First-principles data

We ran r2SCAN+rVV10 on Cs2NaCmI6 (Fm-3m) and found that its field gradient Vzz (Cs) is 0.00 ×10²¹ V/m², its field gradient Vzz (Na) is 0.00 ×10²¹ V/m², its field gradient Vzz (Cm) is 0.00 ×10²¹ V/m², its field gradient Vzz (I) is 11.3 ×10²¹ V/m², its field gradient's asymmetry (I) is 0.00 and its quadrupole coupling size (I) is 187 MHz.
We ran r2SCAN+rVV10 on Tl2Ag2HfSe4 (C2/m) and found that its electrons per atom (filled shells, Tl 6s) is 1.9, its band centre from the valence band top (filled shells, Tl 6s) is -4.97 eV, its electrons per atom (filled shells, Tl 6p) is 1.0, its electrons per atom (filled shells, Ag 4d) is 9.8, its band centre from the valence band top (filled shells, Ag 4d) is -4.21 eV and its electrons per atom (filled shells, Hf 5d) is 2.6.
When BaNi2Zn (R-3m) is calculated with r2SCAN, the nearest neighbours (Ni–Zn) is 2.44 Å and the nearest neighbours (Ba–Ni) is 2.92 Å.
When chalcopyrite BeSiAs2 (I-42d) is calculated with r2SCAN shifted to the HSE06 gap, the calculated onset above band gap is 1.23 eV, the onset of direct absorption at 10 per μm is 3.32 eV, the direct absorption at 589 nm is 0.00 per μm and the efficiency of an ideal solar cell 0.5 μm thick by direct absorption is 3.3 %.
We ran r2SCAN+rVV10 on La4Se7S (P1) and found that its hole mass (at 2° from [110]) is 0.10 m_e, its hole mass (at 29° from the normal to the bc plane) is 0.41 m_e and its hole mass (along c) is 34 m_e.
When aluminum(III) oxide (P2_1/c) is calculated with r2SCAN, the formation energy is -3.20 eV/atom. In the lab, Al2O3 (phase not stated) shows a formation enthalpy of -1677 kJ/mol (298 K).
When SrAgAl4 (Cmcm) is calculated with r2SCAN, the interband ε2 (3 eV) is 13 and the interband ε2 (5 eV) is 4.0.
We ran r2SCAN+rVV10 on C12H17NS2 (P2_1) and found that its energy above hull is 135 meV/atom, its cohesive energy is 4.54 eV/atom and its density is 1.38 g/cm³.